- ZrCp(NMe2)3 adsorbed on hydroxylated hexagonal La2O3(0001), with 10.0 OH per nm², non-dissociative adsorption, θ = 0.83 nm⁻²: ωB97M-V//r2SCAN+rVV10 (remark: not checked against measurements; one of several forms of this termination; the surface is metastable, as it has a lower form) electronic adsorption energy ΔE_ads, exothermic negative -1.28 eV
- octafluorocyclobutane adsorbed on β-Si3N4(0001) with 6.0 F and 6.0 NH per nm², coverage 0.67 per nm², intact: rev-vdW-DF2//r2SCAN+rVV10 (remark: not checked against measurements) electronic adsorption energy ΔE_ads, exothermic negative -0.35 eV
- WCl5 adsorbed on Si(100)-(2×1) with one OH and one H per dimer, all OH on the same side of the row, non-dissociative adsorption, θ = 0.85 nm⁻²: HSE06-D3//r2SCAN+rVV10 (remark: not checked against measurements) electronic adsorption energy ΔE_ads, exothermic negative -1.61 eV
- CF2 on the monoclinic HfO2(-111) facet, hydroxylated with 2.3 terminal and 2.3 bridging OH per nm² and carrying 2.3 H2O per nm², non-dissociative adsorption, θ = 0.76 nm⁻²: r2SCAN+rVV10 (remark: not checked against measurements; at best metastable, as a reacted form is lower in r2SCAN+rVV10; a bond of the surface opens) electronic adsorption energy ΔE_ads, exothermic negative -1.62 eV
- SiI4 adsorbed on α-cristobalite SiO2(101) with 4.9 single silanols per nm², coverage 0.61 per nm², intact: HSE06-D3//r2SCAN+rVV10 (remark: the same calculation in r2SCAN+rVV10 missed its lab check) electronic adsorption energy ΔE_ads, exothermic negative -0.87 eV
- tricarbonyl(1,3-cyclohexadiene)ruthenium adsorbed on amorphous Al2O3 with 7.2 OH per nm², non-dissociative adsorption, θ = 0.90 nm⁻²: HSE06-D3//r2SCAN+rVV10 (remark: not checked against measurements; one small patch, and a learned potential made the glass; the surface is metastable, as it has a lower form) electronic adsorption energy ΔE_ads, exothermic negative -0.99 eV
- HF adsorption on fluorinated rutile-phase TiO2(110) (5.2 F_t and 5.2 F_br per nm²), non-dissociative adsorption, θ = 0.87 nm⁻²: rev-vdW-DF2//r2SCAN+rVV10 (remark: not checked against measurements; depends on the slab's thickness; the surface is metastable, as it has a lower form) electronic adsorption energy ΔE_ads, exothermic negative -0.20 eV
- CH3NH2 adsorbate on Ni(111): r2SCAN+rVV10//rev-vdW-DF2 (remark: the same calculation in rev-vdW-DF2 missed its lab check) adsorbate binding energy (negative = attractive) -1.24 eV, ΔE_form with CH4, NH3 and H2 gases as the energy reference -0.10 eV